1. Y₁₂Ga₉Ge₁₁ (space group No. 38): DFT (r2SCAN) formation energy from the elements -0.81 eV/atom
2. LiZnFeF₆ (space group No. 150): r²SCAN+U formation energy from the elements -2.76 eV/atom
3. TiFeGe (space group No. 38): DFT (r2SCAN) formation energy from the elements -0.50 eV/atom
4. FeNi₂Au (space group No. 47): DFT (r2SCAN) formation energy from the elements -0.01 eV/atom